Computed values

clean Cu(111) surface, surface Cu atom (bonded to H and 9 Cu, and to Si of the adsorbate; 0.1 Å above the adsorbate-free surface's top heavy atom) beside reacted SiH3(OH) (split into H3OSi (on Cu) and H (on Cu)), coverage 1.14 per nm² by r2SCAN+rVV10 (remark: other products may be lower) => copper–hydrogen bond length 1.70 Å, Cu-Cu bond length (min) 2.50 Å, maximum bond distance r_max(Cu–Cu) 2.59 Å, length of the Cu-Si bond to the adsorbed species 2.38 Å